HISS+SOC run on C₆FI₂N₃O₆ (C2) finished: calculated band gap = 2.9 eV
r2SCAN+SOC run on Ge10SiC (Cm), at 1 GPa finished: calculated band gap = 0.0 eV
HSE06 run on Ti₄NiAg (P4/mmm), +2% biaxial strain in the (110) plane, other dimensions held finished: calculated band gap = 0.0 eV
HSE06 run on Mg₂MoO₅ (Cmcm), at 15 GPa finished: calculated band gap = 3.0 eV
r2SCAN run on NiTiO3 (R32), R32 order with 75% unlike pairs finished: calculated band gap = 1.7 eV
LDA run on InGa₅N₅As (P3m1) finished: calculated band gap = 0.0 eV
PBEsol run on Nb₂CoIrNi₈ (P-4m2), +1.6% uniaxial strain along [100] finished: calculated band gap = 0.0 eV
AM05 run on AgAs₂BiSe₆, two-dimensional (2D) nanosheet, on the lattice of AgP2BiSe6 finished: calculated band gap = 0.6 eV
rev-vdW-DF2 run on CsLuCl2Br2 (R3m), at 1.5 GPa finished: calculated band gap = 4.3 eV
HSE06 run on LaY4AlO9 (Cm) finished: calculated band gap = 5.2 eV
PBE0-1/3 run on thortveitite-type In2Ge2O7 (C2/m) finished: calculated band gap = 5.5 eV; vs experiment: band gap = 4.43 eV
PBEsol run on Ba6Au3Sb2As (C2/m), Immm order finished: calculated band gap = 0.5 eV